Calculated properties

| Crystal | System | Method | Shortest nonbonded distance from adsorbate Ti to surface S [Å] | Largest change in Ti-Cl bond length on adsorption [Å] |
|---|---|---|---|---|
| TiCl4 adsorbed on a free monolayer of WS2 | coverage 0.72 per nm², intact | r²SCAN+rVV10 | 3.93 | 0.003 |